Computed values

Formula	Symmetry	System	Functional	Remark	Direction-averaged hole mass mh (harmonic mean) [m_0]
Sc₂GeO₅	No. 15	uniaxial strain ∥ [010]: +2%, transverse dimensions constant	WC	doubtful	2.734